First-principles data

| Crystal | Space group | System | Theory | Electronic density of states near the Fermi level (within about 0.2 eV) [states/eV per atom] |
|---|---|---|---|---|
| (1 0 0)-oriented tetragonal Y2HfGa2 surface | No. 127 | film 10.9 angstroms in thickness | r²SCAN+SOC | 0.960 |
| AgCu2 | - | (11-20)-oriented film, ~8 Å thick ({211} of the parent cubic lattice) | GGA-PBEsol | 0.288 |
| (1 0 0)-oriented tetragonal Hf2PdGe2 surface | No. 127 | film 6.5 angstroms in thickness | GGA-PBEsol | 0.435 |
| Pd6AuZn2 | - | (010)-oriented film, ~11 Å slab cut parallel to {001} of the tetragonal parent structure, with Pt occupying the outermost Pd sites | HSE | 0.411 |